Within ωB97X-D3(BJ), gaseous RhClBr2⁻ (quartet, anion of: dibromochlororhodium) (remark: a ground state's spin is unsure) is found to have a zero-point energy of 0.059 eV.
gaseous Sb(OMe)2⁻ (singlet, anion of: dimethoxoantimony) was studied in ωB97X-D3(BJ), where its zero-point energy equals 2.231 eV.
gaseous AlMe2(hfac)⁺ (doublet, cation of: (hexafluoroacetylacetonato)dimethylaluminium) was studied in ωB97X-D3(BJ), where its zero-point energy equals 3.785 eV.
Within ωB97X-D3(BJ), gaseous AlH(OH) (name: hydrido(hydroxo)aluminium) is found to have a zero-point energy of 0.512 eV.
gaseous BH(OMe)2 (name: dimethoxyborane) was studied in ωB97X-D3(BJ), where its zero-point energy equals 2.707 eV.
Within ωB97X-D3(BJ), gaseous SnCl3(NH2)⁺ (doublet, cation of: amidotrichlorotin) is found to have a zero-point energy of 0.751 eV, a lowest harmonic wavenumber of 53 cm-1 and a highest harmonic wavenumber of 3537 cm-1.
Within ωB97X-D3(BJ), gaseous OsO4 (name: osmium tetroxide) is found to have a zero-point energy of 0.371 eV, a lowest harmonic wavenumber of 351 cm-1 and a highest harmonic wavenumber of 1086 cm-1.
Within ωB97X-D3(BJ), gaseous GeMeI3⁺ (doublet, rearranged, cation of: triiodo(methyl)germane) is found to have a zero-point energy of 1.074 eV, a lowest harmonic wavenumber of 60 cm-1 and a highest harmonic wavenumber of 3194 cm-1.